Simulation summary

| compound | symmetry | functional | refractive index at 589 nm (at 24° from c) | refractive index at 589 nm (along b) | refractive index at 589 nm (at 29° from a) |
|---|---|---|---|---|---|
| C16H12CoN2O6 | P21/c | r2SCAN+rVV10 shifted to the HSE06 gap | 1.51 | 1.77 | 2.02 |